Computed values

FeCo10Ni (Pmm2) by DFT-HSE06 (remark: doubtful: the cell isn't fully relaxed) → computed band gap 0.00 eV
C₅NbZr₅ (100) (C2/m, monoclinic), thickness t = 9.8 Å by DFT-HSE06 (remark: doubtful: it includes the strain energy of another functional's geometry) → surface energy 3.77 J/m2
S₂TeTl₂ (110) (Cmc2₁, orthorhombic), thickness t = 5.9 Å by DFT-r2SCAN → surface energy 0.17 J/m2
AuCoO2 (R-3m), (11-20) surface, 10.0 Å film by DFT-HSE06 → electron affinity 4.15 eV
As₂Rb₂SSe₃ (P1, triclinic) by HLE17 → computed widest gap near the Fermi level 2.104 eV, computed gap between filled and empty levels 2.104 eV
Bi₂S₃Sb₂Te₃ (P2/m, monoclinic) by r2SCAN+D3(BJ) → energy of formation -0.28 eV/atom
Cd₆STe₅ (P3m1, trigonal), Ag substituting for Cd (site 4 of 6), 1 in every 18 substituted by BEEF-vdW (remark: doubtful: it includes the strain energy of another functional's geometry) → substitution energy 1.24 eV
orthorhombic perovskite yttrium scandate by SevenNet-l3i5+D3(BJ) (machine-learned potential) → bulk modulus 165 GPa
Al₂InSb₃ (Pm, monoclinic) by GW (G0W0 from r2SCAN) → computed widest gap near the Fermi level 1.430 eV, computed gap between filled and empty levels 1.430 eV
As₂BaSc₂ (101) (I4/mmm, tetragonal), thickness t = 12.5 Å by vdW-DF-cx (remark: doubtful: it includes the strain energy of another functional's geometry) → surface energy 1.06 J/m2
Ba2IrO6 (Fm-3m), (110) surface, 11.4 Å film by DFT-HSE06 (remark: doubtful: it includes the strain energy of another functional's geometry) → surface energy 0.31 J/m2
YbAu2Si2, (100) film, about 11 Å thick, with Ni for the outermost Au by DFT-r2SCAN → work function 4.11 eV
titanium digermanide (112̄0) (P6₂22, hexagonal), thickness t = 10.6 Å by DFT (LDA) → surface energy 1.77 J/m2
AgSiSr (P6₃/mmc, hexagonal), Ga substituting for Si, 1 in every 8 substituted by DFT-PBEsol → density of states within about 0.4 eV of the Fermi level 0.719 states/eV per atom
gadolinium pyrosilicate (010) (P2₁/c, monoclinic), thickness t = 11.0 Å by DFT-HSE06 → largest spin moment on one atom 6.925 μB
Hf₃S₂Se₆Ti (C2/m, monoclinic), neutral S vacancy defect, vs. pure elements, 36 atoms/cell by r2SCAN+rVV10 (remark: doubtful: it includes the strain energy of another functional's geometry) → defect formation energy 3.78 eV